r2SCAN+rVV10 predicts that an isolated slab with 8 metal-atom layers built from bulk ferroelectric Pca21 HfO2 in the (101) orientation (polar c axis, F⁻ adsorption on the positive face and F-for-O substitution on the negative face, 1 of each per 36 Å² surface cell) (remark: not checked against measurements) has a surface stress along the 5.01 Å cell edge (tensile positive) of 0.17 N/m, a surface stress f_⊥ (perpendicular to the 5.01 Å cell edge, positive for tension) of 5.26 N/m and an absolute in-plane shear surface stress parallel to the 5.01 Å cell edge of 0.51 N/m.